free-standing (001) nanosheet of β-Ga2O3 (C2/m) containing 3 layers of cations, indices based on a 12.2 × 3.0 × 5.8 Å unit cell, bare surfaces
functional: r²SCAN+rVV10
remark: not checked against measurements; it may have no barrier to the lower form; only metastable
in-plane surface stress τ in the direction of the 3.04 Å cell vector (positive in tension): -0.80 N/m
transverse surface stress (90° to the 3.04 Å cell axis, tensile > 0): 2.68 N/m
absolute shear surface stress along the 3.04 Å lattice vector: 0.02 N/m